Computed values

Mg4ZrSnO8 (space group P2/m, No. 10) was studied in MACE-MPA-0+D3(BJ) (machine-learned potential), where its minimum optical phonon frequency ω_min at the Γ point (imaginary modes negative) equals 98.68 cm⁻¹.
Within SevenNet-0 (machine-learned potential), YMoPt2 (space group Amm2) (remark: doubtful: it relaxed to a cell whose proportions differ from the given one's by over 8%) is found to have a minimum optical phonon frequency ω_min at the Γ point (imaginary modes negative) of 69.03 cm⁻¹.